Task: estimate the r2SCAN+rVV10 result for the band of the Si-O stretch of OH bonded to Si (mixed with the bend of OH bonded to Si; motion of the slab's own bonds; 5 modes per cell) at the reacting site before the step O-H* + Si(nPr)Cl3 → O-SiCl3* + C3H8 on hydroxylated α-cristobalite SiO2(101) (single silanols, 4.9 OH/nm²) (in-plane cell area of 1.6 nm²) (remark: such values missed their lab check in r2SCAN+rVV10).
Answer: harmonic wavenumber (intensity-weighted mean) 915 cm-1 and harmonic wavenumber with D in place of H 873 cm-1